Computed values

CsNaPtP2 [Cmcm]; HSE06; calculated least direct gap 1.15 eV